The reaction Si-O + HCl → Si-Cl + H-O of one molecule with one Si-O bond in Hf₂Si₂O₅N₂ in the amorphous state (at one 1.6 Å bond picked for a low transition state and for a low product, with the attacked Si bonded to 3 O and 1 N, and the leaving O to 1 Si and 1 Hf at an angle of 137° to the bond, in the product) was studied in r2SCAN+rVV10 (remark: a learned potential made the glass; other bonds change too; the attacked bond doesn't fully break), where its distance from the attacked Si to the leaving O equals 1.77 Å, its distance from the attacked Si to the molecule's Cl equals 2.24 Å, its distance from the molecule's Cl to the transferred H equals 3.57 Å and its distance from the leaving O to the transferred H equals 0.98 Å.
The reaction Si-O + H2 → Si-H + H-O of one molecule with one Si-O bond in ZrSiO₄ in the amorphous state (1.59 Å Si–O bond, the one site taken for a low TS, attacked Si neighbours 4 O, leaving O neighbours 1 Si and 1 Zr, 126° to the bond, FS) was studied in r2SCAN+rVV10 (remark: a learned potential made the glass; other bonds change too; the attacked bond doesn't fully break), where its distance from the attacked Si to the leaving O equals 1.73 Å, its distance from the attacked Si to the molecule's attacking H equals 1.64 Å, its distance from the molecule's attacking H to the transferred H equals 2.31 Å and its distance from the leaving O to the transferred H equals 0.99 Å.
The reaction Si-O + H2 → Si-H + H-O of one molecule with one Si-O bond in glassy SiO_x at x = 1.75 (Si₄₀O₇₀ structural model) (encounter complex at a reactive Si–O bond of 1.63 Å, one chosen for a low product, attacked Si bound to 4 O, leaving O bound to 2 Si, angle 139° to the bond) was studied in r2SCAN+rVV10 (remark: the glass is a bond-switching model), where its distance from the attacked Si to the leaving O equals 1.63 Å, its distance from the attacked Si to the molecule's attacking H equals 4.00 Å, its distance from the molecule's attacking H to the transferred H equals 0.75 Å and its distance from the leaving O to the transferred H equals 3.17 Å.
The reaction Si-O + CH3OH → Si-OCH3 + H-O of one molecule with one Si-O bond in amorphous SiOCN with 11% H (modelled as Si40O40N18C10H14) (at one 1.68 Å bond picked for a low product, with the attacked Si bonded to 2 O, 1 N and 1 C, and the leaving O to 2 Si at an angle of 153° to the bond, with the molecule beside it, before it reacts) was studied in r2SCAN+rVV10 (remark: the glass is a bond-switching model), where its distance from the attacked Si to the leaving O equals 1.68 Å, its distance from the attacked Si to the molecule's O equals 4.21 Å, its distance from the molecule's O to the transferred H equals 0.97 Å and its distance from the leaving O to the transferred H equals 3.73 Å.
The reaction Si-O + H2S → Si-SH + H-O of one molecule with one Si-O bond in amorphous SiO2 with one OH group to six Si (modelled as Si36O75H6) (at one 1.61 Å bond picked as typical, with the attacked Si bonded to 4 O, and the leaving O to 2 Si at an angle of 150° to the bond, in the product) was studied in r2SCAN+rVV10 (remark: the glass is a bond-switching model), where its distance from the attacked Si to the leaving O equals 2.88 Å, its distance from the attacked Si to the molecule's S equals 2.13 Å, its distance from the molecule's S to the transferred H equals 2.72 Å and its distance from the leaving O to the transferred H equals 0.97 Å.
The reaction Si-O + H2 → Si-H + H-O of one molecule with one Si-O bond in Zn₂SiO₄ in the amorphous state (1.6 Å Si–O bond, the one site taken for a low TS, attacked Si neighbours 4 O, leaving O neighbours 1 Si and 1 Zn, 109° to the bond, FS) was studied in r2SCAN+rVV10 (remark: a learned potential made the glass; other bonds change too; reducing the cations instead may be far more favourable), where its distance from the attacked Si to the leaving O equals 2.72 Å, its distance from the attacked Si to the molecule's attacking H equals 1.49 Å, its distance from the molecule's attacking H to the transferred H equals 2.19 Å and its distance from the leaving O to the transferred H equals 0.99 Å.
The reaction Si-O + HCl → Si-Cl + H-O of one molecule with one Si-O bond in La₂Si₂O₇ in the amorphous state (in the product, attacked Si[4O] on a representative 1.69 Å bond, leaving O[2Si, 1La] at 90° and 135° to the bond) was studied in r2SCAN+rVV10 (remark: a learned potential made the glass; other bonds change too), where its distance from the attacked Si to the leaving O equals 2.61 Å, its distance from the attacked Si to the molecule's Cl equals 2.09 Å, its distance from the molecule's Cl to the transferred H equals 2.88 Å and its distance from the leaving O to the transferred H equals 0.99 Å.
Within r2SCAN+rVV10, the reaction Si-O + CH3OH → Si-OCH3 + H-O of one molecule with one Si-O bond in porous organosilicate glass (SiCOH) with two methyl groups to three Si (modelled as Si27C18O45H54) (at one 1.61 Å bond picked as typical, with the attacked Si bonded to 4 O, and the leaving O to 2 Si at an angle of 143° to the bond, with the molecule beside it, before it reacts) (remark: the glass is a bond-switching model) is found to have a distance from the attacked Si to the leaving O of 1.60 Å, a distance from the attacked Si to the molecule's O of 3.54 Å, a distance from the molecule's O to the transferred H of 0.97 Å and a distance from the leaving O to the transferred H of 3.12 Å.
The reaction Si-O + HBr → Si-Br + H-O of one molecule with one Si-O bond in fluorinated silica glass (SiOF) at 7 at.% F (simulated as Si₃₆F₈O₆₈) (encounter complex at a reactive Si–O bond of 1.63 Å, one chosen for a low product, attacked Si bound to 4 O, leaving O bound to 2 Si, angle 128° to the bond) was studied in r2SCAN+rVV10 (remark: the glass is a bond-switching model), where its distance from the attacked Si to the leaving O equals 1.63 Å, its distance from the attacked Si to the molecule's Br equals 3.76 Å, its distance from the molecule's Br to the transferred H equals 1.42 Å and its distance from the leaving O to the transferred H equals 3.61 Å.
Within r2SCAN+rVV10, the reaction Si-O + CH3OH → Si-OCH3 + H-O of one molecule with one Si-O bond in Si₄₂C₁₀O₆₄ model of amorphous silicon oxycarbide containing 9 at.% carbon and no hydrogen (IS, molecule beside a single 1.67 Å bond chosen for low ETS, 4 O around the attacked Si and 2 Si around the leaving O, whose other bond lies at 158° to this one) (remark: the glass is a bond-switching model; other bonds change too) is found to have a distance from the attacked Si to the leaving O of 1.67 Å, a distance from the attacked Si to the molecule's O of 5.55 Å, a distance from the molecule's O to the transferred H of 0.98 Å and a distance from the leaving O to the transferred H of 5.39 Å.